Calculated properties

AM05 gives ScCoBC (Pm, monoclinic) (Pm order with 33% unlike pairs) (remark: doubtful: it includes the strain energy of another functional's geometry) an E_form of -0.32 eV per atom.
r2SCAN predicts that Y₂TiCu₆ (P6/mmm, hexagonal) has an E_form of -0.07 eV per atom.
rev-vdW-DF2 predicts that VTiNbS6 (R3) has an E_form of -1.22 eV per atom.
PBEsol gives InAl₄P₄As (I4̄, tetragonal) an E_form of -0.47 eV per atom.
PBEsol gives Hf₄NiGaN₂ (P6̄m2, hexagonal) an E_form of -1.16 eV per atom.
PBEsol gives In₄Hf₂PbO₁₂ (P1, triclinic) an E_form of -2.15 eV per atom.
PBEsol predicts that MgMnCoPt (P4̄2m, tetragonal) has an E_form of -0.17 eV per atom.
LDA gives AuAs₃O₆ (P2/m, monoclinic) (remark: doubtful: it includes the strain energy of another functional's geometry) an E_form of -0.86 eV per atom.